{"compound": "MnAsTe", "space_group": "P21/c", "method": "HSE", "theoretical band gap [eV]": 0.00}
{"compound": "ZrBrCl2", "space_group": "Amm2", "method": "r2SCAN+rVV10", "E_form [eV/atom]": -1.93}
{"compound": "NaSr4B3N6", "space_group": "Im-3m", "method": "r²SCAN", "average Na Bader charge [e]": 0.85, "average Sr Bader charge [e]": 1.55, "average B Bader charge [e]": 2.09, "average N Bader charge [e]": -2.22}
{"compound": "V2Mn3Ga", "space_group": "Cmmm", "method": "r²SCAN", "partial DOS of V 3d states at E_F per eV and V atom": 0.32, "partial DOS of Mn 3d states at E_F per eV and Mn atom": 0.32, "partial DOS of Ga 4s states at E_F per eV and Ga atom": 0.049, "partial DOS of Ga 4p states at E_F per eV and Ga atom": 0.24}